{"formula": "the reaction CH2C(C)C* → CH2CC* + C* on Ru(0001)", "xc": "non-spin-polarized r2SCAN+rVV10//rev-vdW-DF2 in VASP", "remark": "the same calculation in rev-vdW-DF2 missed its lab check; these minima needn't be the lowest", "activation barrier of the forward step, referenced to the local minimum just before the saddle point [eV]": 0.558, "reverse barrier height measured from the first local minimum past the saddle point [eV]": 0.476}
{"formula": "the reaction CH3OH* + F* → CH3O* + HF* on Mo(110)", "xc": "non-spin-polarized r2SCAN+rVV10//rev-vdW-DF2", "remark": "the same calculation in rev-vdW-DF2 missed its lab check; these minima needn't be the lowest", "activation barrier of the forward step, referenced to the local minimum just before the saddle point [eV]": 0.632, "reverse barrier height measured from the first local minimum past the saddle point [eV]": 0.297}